First-principles data

[binary-encounter-Bethe (BEB) theory on Hartree-Fock orbitals with an ωB97M-V threshold] gaseous SnMe(NH2)3, name: triamido(methyl)tin (remark: this method missed its lab check): maximum total electron-impact ionization cross section = 14.3 Å²
[RPBE//r2SCAN+rVV10] H-covered AlN(0001) surface with (2×2) periodicity and N adatoms, neutral B atom on Al's site, surface supercell of 1.00 nm² (remark: r2SCAN+rVV10 missed its lab check; includes a rearrangement of the surface; the dopant has lost some of that site's bonds): energy change on moving the solute from the fifth atomic layer to a top-layer site that carries an adatom (negative if favourable) = 0.07 eV, seg. energy (5th → 3rd atomic plane, negative if the 3rd is preferred) = -0.61 eV
[LAK on r2SCAN geometries] amorphous In-Ga-O with In:Ga = 2:1, O atom (bonded to 2 In and 1 Ga at 1.82 to 2.07 Å), non-defective cell, melt-quench realization 4 (remark: such values missed their lab check; a learned potential made the glass): nuclear quadrupole coupling constant C_Q of ¹⁷O = 4.76 MHz
[optB88-vdW//rev-vdW-DF2] reaction CH3* → CH2* + H* on Si-terminated NbSi2(10-12) precovered with 7.8 CH3 per nm², A = 1.53 nm² (remark: the same calculation in rev-vdW-DF2 missed its lab check on clean surfaces' barriers; the surface itself rearranges; an adsorbed state may be short-lived; the layer rearranges into a higher form than its reference, and a lower one may exist; may include a further rebuilding of the surface): E_a,rev (from separately adsorbed products) = 0.83 eV
[one-shot HSE06 on r2SCAN+rVV10 orbitals and geometries] Pca2_1 ZrO2 (011) slab in vacuum (8 cation layers), polar axis ∥ c, 1 (O → 2 F)/38 Å² on each face, +/− faces defined by as-cut P (remark: not checked against measurements; the film left that phase as it relaxed, and what it became depends on the search; the bare film is only metastable): surface reaction energy for HF on the bare film, per O swapped for 2 F with H2O eliminated (negative if downhill) = -2.971 eV
[HSE] O-vacancy defect near the interface of an amorphous La2O3 film on amorphous SiO2, distance to interface 2 = 5.8 Å, in a-SiO2, Si coordination number 2 (remark: one site in one model; includes a wider rearrangement of the stack; not converged with the cell's size; an unsure charge correction; this method missed its lab check): (+2/0) charge transition level above the VBM of amorphous La2O3 = 2.92 eV, CTL (+2/0) depth below the a-La2O3 CBM = 1.80 eV, (+2/0) charge transition level above the VBM of amorphous SiO2 = 5.14 eV, CTL (+2/0) depth below the a-SiO2 CBM = 2.33 eV
[r²SCAN] ordered Mg0.5Zn0.5O in Pmc21, no. 26, palladium at an interstitial site (Pd_i), atomically ordered alloy (remark: the spin is unsure; a lower state may be missing): unpaired electron count at charge +3 = 1, unpaired electron count at charge +1 = 1, unpaired electron count at charge 0 = 0.0, μ_Pd in the PAW sphere at defect charge state q = +3 = 0.54 μB, μ_Pd in the PAW sphere at defect charge state q = +1 = 0.64 μB
[rev-vdW-DF2 on r2SCAN+rVV10 geometries] amorphous carbon-doped silicon oxide (SiCOH) with a methyl/Si molar ratio of unity (represented by Si22C22O33H66), reaction Si-CH3 + CH3OH → Si-OCH3 + CH4 of one molecule with one Si-CH3 bond, lowest value found among bonds of this type (remark: the same calculation in r2SCAN+rVV10 missed its lab check on reaction energies; the glass is a bond-switching model): ΔE_r (free gas + empty glass → reacted glass + free gaseous byproduct, < 0 if favorable) = -1.30 eV
[r2SCAN+rVV10] rock salt GaN with Mg on 25% of the cation sites and Mo on 8.33% of the cation sites, stress-free, one quasi-random Ga32Mg12Mo4N48 cell (remark: this method missed its lab check): ΔE relative to wurtzite = 403.7 meV per formula unit
[PBE0-D3(BJ) on r2SCAN+rVV10 geometries] non-crystalline Sc2O3, one triplet O2 molecule, min.-energy site, 1 cell, d(center–nearest atom) = 2.09 Å in pristine glass, min. contact d(O···O) = 2.22 Å (remark: not checked against measurements; a learned potential made the glass; the search can miss sites where the gas takes an electron or reacts; the gas is partly an ion, which semilocal DFT favours; some of the gas's spin passes to the glass): E(host + dissolved gas) − E(host) − E(free gas) = 2.03 eV
[r²SCAN] As substituting for Si at the coincidence interface of tetragonal MoSi2(110) with N-terminated wurtzite AlN(000-1), substituting for Si 0.8 Å from the interface plane, one solute atom per 0.71 nm², matched at 4:9 surface cells, rotated by 0.1°, AlN strained by -2.8% and -3.1% (remark: not checked against measurements; an idealized interface, with no sites tried inside the AlN): energy change on moving the solute from a substitutional site in bulk MoSi2 to the segregation site = -0.59 eV
[HSE] Ga-vacancy defect near the interface of a pseudomorphically strained Al0.25Ga0.75N epilayer on GaN(0001), 6.1 Å into Al0.25Ga0.75N from interface 2, the N-polarity (000-1) surface of GaN adjoining Al0.25Ga0.75N, 4 N first neighbours (remark: one site in one model; this method missed its lab check): ε(-1/-2) − E_VBM, Al0.25Ga0.75N = 1.93 eV, CTL (-1/-2) depth below the Al0.25Ga0.75N CBM = 1.78 eV, ε(-2/-3) − E_VBM, GaN = 2.09 eV, CTL (-2/-3) depth below the GaN CBM = 1.12 eV, ε(-2/-3) − E_VBM, Al0.25Ga0.75N = 2.35 eV, CTL (-2/-3) depth below the Al0.25Ga0.75N CBM = 1.36 eV
[HSE06 ΔSCF] Si(001)–Si2N2O interface, N atom (bonded to 1 H at 1.03 Å and 3 Si at 1.83 to 1.93 Å; 4.6 Å from the defect's centre; 4.7 Å into the amorphous Si2N2O from the other interface) at an O vacancy (charge +2; 2.8 Å into the amorphous Si2N2O from the interface) in a stack (remark: atoms' shifts narrowly missed their lab check; one small model of the interface): N 1s binding energy shift with respect to the same atom without the defect = 2.53 eV
[harmonic transition-state theory on optB88-vdW//rev-vdW-DF2] surface reaction SiH2I2_ad → SiHI2_ad + H_ad on Si-terminated WSi2(112) (tetragonal phase) in the presence of 5.6 coadsorbed I per nm², A = 1.24 nm² (remark: the same calculation in rev-vdW-DF2 missed its lab check on clean surfaces' barriers; the surface itself rearranges; the layer has a lower arrangement that the search missed; the barrier may be too high, as the path starts above the reactants' lowest state; the layer rearranges into a higher form than its reference, and a lower one may exist; may include a further rebuilding of the surface; a lower path, on which other bonds change too, may exist): log10(k_f/s⁻¹) at 200 °C = -12.7, log10(k_f/s⁻¹) at 300 °C = -8.3, log10(k_f/s⁻¹) at 400 °C = -5.2
[LAK on r2SCAN geometries] amorphous Ga-Zn oxide (Ga:Zn = 5:1), O atom (bonded to 3 Ga at 1.80 to 2.17 Å), defect-free, quenched sample 5 (remark: such values missed their lab check; a learned potential made the glass; the sign means little, as η is near 1): nuclear quadrupole coupling constant C_Q of ¹⁷O = -5.27 MHz
[r2SCAN ΔSCF] baddeleyite-type hafnia, barium-fluorine pair (Ba_Hf–F_i), charge -1, on the O site with 3 Hf at 2.04 to 2.14 Å, atom: F with 3 Hf at 2.15 to 2.67 Å, 6 O at 2.26 to 2.75 Å and 1 Ba at 2.42 Å, part of the defect (remark: such values missed their lab check, which had only other elements): F 1s XPS chemical shift vs. F on the O site (q = +1) = -1.20 eV, initial-state F 1s binding-energy shift with respect to the F_O defect with charge +1 = -1.12 eV, final-state contribution to the F 1s core-level shift relative to F on the O site in charge state +1 = -0.08 eV
[rev-vdW-DF2] Co(iPr-amd)2 adsorbed on Si-terminated CoSi2(111) precovered with 6.1 H per nm², 1.49 nm² cell, iPr-amd: N,N'-diisopropylacetamidinate: adsorbate net charge from Bader charge analysis = -0.84 e, adsorption-induced work function shift Δφ = -1.38 eV, highest unscaled harmonic adsorbate frequency ω_max = 3085 1/cm
[RPBE] Ga diffusion along the Σ11 (113)[1-10] symmetric tilt grain boundary in fcc Cu (remark: the same calculation in r2SCAN missed its lab check): Q ∥ [1-10] (incl. any defect formation) = 1.08 eV, Q ∥ [33-2] (incl. any defect formation) = 1.49 eV, minimum activation energy over directions, referenced to bulk diffusion = -0.53 eV, ΔQ + E_seg for the direction of lowest activation energy, with ΔQ = Q_gb − Q_bulk = -0.61 eV
[rev-vdW-DF2] Al(CH3)3 adsorbed on Al-terminated γ-TiAl(110) precovered with 3.7 CH3CH(CH3)O per nm², A = 1.37 nm² (remark: this method missed its lab check on clean surfaces; an adsorbed state may be short-lived; it may split as it lands; the search may have missed a lower arrangement of the layer; it binds differently on the clean surface): ΔE_ads relative to the clean surface (positive = weaker adsorption) = 0.61 eV
[r2SCAN+rVV10] α-cristobalite SiO2(101) in reconstructed form, with surface NH2, after adsorption of 0.6 HF per nm², reaction HF(g) → HF(surface, split or whole), cell area 1.63 nm² (remark: not checked against measurements; the surface is metastable, as it has a lower form): average ΔE of reaction over the coverage range from zero to the present coverage = -1.19 eV
[r²SCAN] amorphous oxide with a metal composition of In:Ga:Zn = 1:3:6, Ga atom (bonded to 4 O; 2.52 Å from the defect) at an O vacancy holding one H (charge -1; as H on metal; the missing O was bonded to 4 Zn; nearest metals Zn at 1.6 Å, Zn at 1.8 Å, Zn at 1.8 Å, Zn at 2.3 Å and Zn at 3.1 Å) (remark: such values missed their lab check; a learned potential made the glass; metals trap two of the electrons, and in HSE06 such forms are almost never as stable as charge +1): ⁷¹Ga quadrupolar coupling constant C_Q = -10.9 MHz, η_Q = 0.37
[r²SCAN] wurtzite-phase CdSe (P6_3mc) with an Cl concentration of 4.9×10²⁰ cm⁻³ (2.78% of the Se sites), periodic impurity array (q = 0), undoped r2SCAN+rVV10 latt. params., w/o SOC (remark: not checked against measurements): valence-band shift ΔE_v relative to the undoped crystal, aligned at the host cores = -0.036 eV, Bloch spectral weight of the VB edge = 94 %, chlorine character of the valence band edge = 0.2 %, conduction-band shift ΔE_c relative to the undoped crystal, aligned at the host cores = -0.068 eV, retained spectral weight at the conduction band minimum (CBM) = 99 %, Cl contribution to the conduction band minimum = 0.9 %
[harmonic transition-state theory on r2SCAN+rVV10//rev-vdW-DF2] the reaction Ru(acac)2(CO)2* → Ru(acac)(CO)2* + acac* on Ru(10-15) precovered with 5.9 NH per nm², 1.69 nm² cell, acac: acetylacetonate (remark: the same calculation in rev-vdW-DF2 missed its lab check on clean surfaces' barriers; the layer rearranges into a higher form than its reference, and a lower one may exist; the search may have missed a lower arrangement of the layer; DFT didn't follow the whole path; may be too fast, as any rise to the separated fragments isn't counted): log10(k_f/s⁻¹) at 200 °C = -4.4, log10(k_f/s⁻¹) at 300 °C = -1.0, log10(k_f/s⁻¹) at 400 °C = 1.5, decadic logarithm of the reactive sticking coefficient at 300 °C in the absence of blocking by the layer = 0.0
[r²SCAN] single MoS2 sheet, one impact of a neutral 50 eV Ar atom, incidence angle 75° from the surface normal, impact parameters 1.74 and 1.81 Å to two top-layer S atoms, slab at 0 K, at peak force on the projectile (remark: not checked against measurements; one trajectory, not a mean): potential energy relative to the slab at rest and the projectile at infinity = 4.07 eV